DFT results

Within HISS, Pt on Si's site next to interstitial F in diamond cubic Si (space group Fd-3m) (net spin 1 μB at charge 0 and 0 μB at charge -1, in a metastable form at charge -1) is found to have a mass-weighted displacement ΔQ between the charge states (0/-1) of 1.97 amu^½ Å and a largest displacement of an atom between the charge states (0/-1) of 0.10 Å.